DFT results

Calculations on an O atom (bonded to 1 In, 1 Ga and 1 Zn; 2.84 Å from the defect) at an O vacancy holding one H (charge +1; as H on metal; the missing O was bonded to 2 In, 1 Ga and 1 Zn; nearest metals In at 2.0 Å, Zn at 2.1 Å, Ga at 2.2 Å, In at 2.8 Å and Zn at 3.2 Å) in amorphous InGaZnO4 with LAK on r2SCAN geometries (remark: such values missed their lab check; a learned potential made the glass) yield a ¹⁷O quadrupole coupling C_Q (eQV_zz/h) of 4.47 MHz.